Simulation summary

* indium gallium zinc oxide (R3m), Ca_In: r2SCAN with HSE06 band edges (remark: further charges may be stable) no. of unpaired e⁻ (charge 0) 1, no. of unpaired e⁻ (charge -1) 0.00
* Ba2GeP2 (P2_1/c), Si_P, crystallographic site 4e, x/a = 0.24, y/b = 0.1, z/c = 0.67: r2SCAN+rVV10 with HSE06 band edges no. of unpaired e⁻ (charge +1) 0.00, no. of unpaired e⁻ (charge 0) 1, no. of unpaired e⁻ (charge -1) 0.00
* beta-niobium oxynitride, S_N: r2SCAN with HSE06 band edges (remark: further charges may be stable) no. of unpaired e⁻ (charge +1) 0.00, no. of unpaired e⁻ (charge 0) 1
* beta-tellurium dioxide, N_O, crystallographic site 8c, frac. coords. [0.14, 0.17, 0.97]: r2SCAN+rVV10 with HSE06 band edges no. of unpaired e⁻ (charge +1) 0.00, no. of unpaired e⁻ (charge 0) 1, no. of unpaired e⁻ (charge -1) 0.00